{"formula": "hydroxylated m-HfO2(-111) with 2.3 terminal OH, 2.3 bridging OH and 2.3 H2O per nm²", "case": "Zr atom (in C8H26N4Zr; bonded to 4 N, and to O of the surface) of reacted Zr(NMe2)4 (turned into C8H26N4Zr (with H2 from the slab, on O)), θ = 0.76 nm⁻²", "xc": "r2SCAN on r2SCAN+rVV10 geometries", "remark": "other products may be lower", "ground-state Bader charge of Zr [e]": 2.43, "final-state partial charge on Zr from Bader analysis, including the charge of the core hole [e]": 2.37, "Bader electrons gained by the adsorbate upon core-hole creation (overestimates the charge transfer)": 0.27}
{"formula": "a-In–Ga–Zn–O with cation ratio In:Ga:Zn = 3:1:2", "case": "O atom (neighbours Ga at 1.85 Å (which has 4 O), Zn at 2.00 Å (3 O), In at 2.05 Å (5 O), Zn at 2.42 Å (6 O); 2.78 Å from the defect) at an O vacancy (charge 0; the missing O was bonded to 1 In and 2 Zn; nearest metals Zn at 1.7 Å, Zn at 1.8 Å, In at 1.8 Å, In at 3.2 Å and Ga at 3.5 Å)", "xc": "r2SCAN with a full core hole", "remark": "such values missed their lab check; a learned potential made the glass", "O K-edge XANES onset shift (same atom, with defect minus without) [eV]": -0.17, "centre-of-gravity shift of the O K-edge absorption spectrum with respect to the same atom in the defect-free cell [eV]": -0.14}
{"formula": "Nb2N", "sg": "P-31m", "case": "magnesium hopping between interstitial positions", "xc": "PBEsol on r2SCAN geometries", "remark": "not checked against measurements", "migration energy in the (001) plane [eV]": 1.19, "barrier to long-range 3D migration [eV]": 1.51, "dissolution energy of Mg at the rate-limiting saddle point (reference: bulk magnesium) [eV]": 7.97}
{"formula": "ZrSSe on ZrS2 with the Se plane at the interface (Se-Zr-S upward), midway between AbC AcB and AbC BaC stacking", "case": "registry given bottom first, anions in caps, strained to a shared lattice constant a", "xc": "HSE06-D3(BJ) on r2SCAN+rVV10 geometries", "remark": "not checked against measurements; sensitive to the layer spacing, which this method didn't relax", "energy measured from that of the AbC AcB stacking sequence [meV per unit cell]": 20.79}
{"formula": "hydroxylated α-Al2O3(0001), with 15.3 bridging OH per nm²", "case": "N atom (in C12H29N3Ta; bonded to C and Ta) of the adsorbed product of the step O-H* + Ta(NtBu)(NEt2)3 → O-Ta(NtBu)(NEt2)2* + HNEt2, coverage 0.73 per nm²", "xc": "r2SCAN ΔSCF on r2SCAN+rVV10 geometries", "remark": "its lab check passed, but had no case like this; the product may have lower forms", "binding energy E_b of the nitrogen 1s level with respect to the vacuum level of the surface without adsorbates (calibrated to one measured line) [eV]": 400.32}
{"formula": "(001)-oriented polar orthorhombic Hf0.5Zr0.5O2 (space group Pca2_1) between short-circuited (110)-oriented aluminum electrodes", "case": "8 cation layers, ordered cation arrangement, fcc aluminum pseudomorphic to the film, single ferroelectric domain, abrupt junctions, P relative to centrosymmetric cubic fluorite", "xc": "RPBE on r2SCAN+rVV10 geometries", "remark": "not checked against measurements; the electrode is strained by up to 6.9%; an electrode reconstructed", "out-of-plane E-field in the film (negative if depolarizing) [MV/cm]": 2.3}
{"formula": "amorphous GaZnO_x (Ga/Zn = 1/1)", "case": "O atom (bonded to 3 Ga; to 2 Ga without the defect; 2.61 Å from the defect) at interstitial H (charge -1; as H on metal; nearest metals Ga at 1.5 Å, Zn at 2.1 Å, Ga at 2.7 Å, Zn at 2.9 Å and Ga at 3.1 Å)", "xc": "r2SCAN", "remark": "not checked against measurements; a learned potential made the glass; usually not the lowest form at this charge; without the cell's charged background, about 0.2 eV higher per unit of positive charge; with the core hole its sign may differ", "O 1s BE shift (initial state only) vs. mean O BE of the defect-free film [eV]": -0.92, "initial-state chemical shift of the O 1s XPS binding energy from the same atom's defect-free value [eV]": -0.22}
{"formula": "Ge", "case": "(B(Ge) + F(i)) complex, at the measured lattice, charge 0, Cs symmetry, atom: the defect's B, with 1 F and 3 Ge as neighbours", "xc": "r2SCAN", "maximum eigenvalue of the atom's 3×3 on-site Hessian block (all other atoms frozen) [eV/Å²]": 14.7, "intermediate principal value of the onsite force-constant tensor Φ_ii (all other atoms clamped) [eV/Å²]": 12.6, "lowest eigenvalue of the single-atom Hessian (all other atoms frozen) [eV/Å²]": 12.4}